Simulation summary

Neutral antisite rhodium on the gold sublattice (Rh_Au) (5-fold site) in Au3La2RhZn4 (P-4m2) (30-atom supercell, referenced to the pure elements) was studied in r²SCAN, where its formation energy equals 0.07 eV.
Within r²SCAN, neutral antisite selenium on the sulfur sublattice (Se_S) in ordered CdS0.5Se0.5 (Pmmn) (32-atom supercell, referenced to the pure elements) is found to have a formation energy of 0.19 eV.
A (010)-oriented surface of SbZr (Cmcm) (film thickness 10.4 Å) was studied in LDA (remark: doubtful: it includes the strain energy of another functional's geometry), where its surface energy equals 1.14 J/m2.
The (110) surface of Fe5CoNi4 (P4/m) (7.9 Å film) was studied in HSE06, where its computed band gap equals 0.00 eV.
Within PBEsol, In2Ga3P5 (C2) is found to have a formation energy of -0.32 eV/atom.
A (100)-oriented surface of IrPd3 (I4/mmm) (film thickness 7.8 Å) was studied in r²SCAN, where its computed band gap equals 0.00 eV.
Within PBEsol, cadmium at the lithium position (Cd_Li) in BiLiSr (P4/nmm) (1-in-8 replacement) is found to have a substitution energy of 1.13 eV.
Within MACE-MPA-0 (machine-learned potential), nickel at the chromium position (Ni_Cr) in Al2CrCu (P4/mmm) (1-in-8 replacement) is found to have a substitution energy of -0.97 eV.
Within PBEsol+DMFT, titanium at the rhodium position (Ti_Rh) in F6Rb3Rh (P-1) (1-in-4 replacement) is found to have a largest lasting moment of a d shell in the paramagnet of 0.946 μB and a largest instantaneous moment of a d shell of 1.111 μB.
Ruthenium at the iridium position (Ru_Ir) (next to 2 Fe, 8 Ir and 2 Pt) in FeIr6Pt (P4/mmm) (1-in-24 replacement) was studied in PBEsol (remark: doubtful), where its substitution energy equals -0.41 eV.
A nanosheet of HfS6SnV (Cm) (number of layers: 1) was studied in r2SCAN+rVV10, where its electron affinity equals 6.12 eV.
Within HSE06, oxygen at the nitrogen position (O_N) in Na3N (trisodium nitride) (Pm-3m) (1-in-8 replacement) is found to have a density of states within about 0.4 eV of the Fermi level of 0.077 states/eV per atom.
Within PBEsol, a neutral Zn vacancy (site 3 of 3) in Sr4AuZn3 (Pmm2) (32-atom cell, from the pure elements) is found to have a formation energy of 0.62 eV.
W substituting for Hf in AlB2-type HfB2 (P6/mmm) (1 in 8) was studied in PET-MAD-S 1.6 (machine-learned potential), where its substitution energy equals 2.19 eV.
Within LDA, Ga6AlAsSb6 (R3m) is found to have a density of states within about 0.4 eV of the Fermi level of 0.050 states/eV per atom.
Within r²SCAN, molybdenum at the platinum position (Mo_Pt) in L12 Pt3Ti (1-in-24 replacement) (remark: doubtful) is found to have a substitution energy of 0.84 eV.
Within r²SCAN, a (10-10)-oriented surface of Al3MnSi2Y3 (P-62m) (film thickness 11.8 Å) (remark: not the ground state) is found to have a computed band gap of 0.00 eV.
Within LDA, a neutral Ge vacancy (site 5 of 5) in SnGe11 (C222) (24-atom cell) is found to have a density of states within about 0.4 eV of the Fermi level of 0.234 states/eV per atom.
Within PET-OMAD-S+D3(BJ) (machine-learned potential), As3GaIn4Sb2 (Cm) is found to have a bulk modulus of 54 GPa.
A (10-11)-oriented surface of Ga2LaSi2 (P-3m1) (film thickness 13.0 Å) was studied in HSE06, where its computed band gap equals 0.00 eV.
Within DD-r2SCANH, silicon at the sulfur position (Si_S) in GaS (gallium monosulfide) (R-3m) (1-in-14 replacement) is found to have a computed gap between filled and empty levels of 1.327 eV.
Within r²SCAN, a neutral arsenic-site vacancy (V_As) (site 2 of 2) in As3In4N (Amm2) (supercell size: 32 atoms) is found to have a density of states within about 0.4 eV of the Fermi level of 0.097 states/eV per atom.
A (110)-oriented surface of PS3Tl (Immm) (film thickness 15.4 Å) was studied in r²SCAN, where its electron affinity equals 3.81 eV.
Within HSE06, BiP2Sn4 (C2/m) is found to have a density of states within about 0.4 eV of the Fermi level of 0.358 states/eV per atom.
C3N4Nb6Ta (Cm) was studied in r²SCAN, where its lattice constant a equals 7.714 Å, its lattice constant b equals 2.996 Å and its lattice constant c equals 13.49 Å.
The (11-20) surface of Au3Sb2 (P-3m1) (9.9 Å film) was studied in PBEsol+D3(BJ) (remark: doubtful), where its density of states within about 0.2 eV of the Fermi level equals 0.421 states/eV per atom.
Silver at the zinc position (Ag_Zn) (next to 4 Ca and 4 La) in CaLa2Zn3 (P4/mmm) (1-in-12 replacement) was studied in HSE06, where its density of states within about 0.4 eV of the Fermi level equals 0.630 states/eV per atom.
Neutral antisite zinc on the nickel sublattice (Zn_Ni) in GaNiZn (P42/mmc) (24-atom supercell, referenced to the pure elements) was studied in r²SCAN, where its formation energy equals 1.38 eV.
Within HSE06, the (110) surface of Ca3SiO4Br2 (P-1) (8.8 Å film) is found to have a computed band gap of 4.95 eV.
Bi3SbSc4 (P2/c) was studied in HSE06, where its density of states within about 0.4 eV of the Fermi level equals 0.127 states/eV per atom.
Within r²SCAN, a neutral tin self-interstitial (Sn_i) in Pd3S2Sn2 (I213) (supercell size: 28 atoms) is found to have a density of states within about 0.4 eV of the Fermi level of 0.340 states/eV per atom.
Within PBEsol, a neutral interstitial hydrogen atom (H_i) in RuSn2Zr6 (P-62m) (supercell size: 27 atoms) is found to have a density of states within about 0.4 eV of the Fermi level of 0.932 states/eV per atom.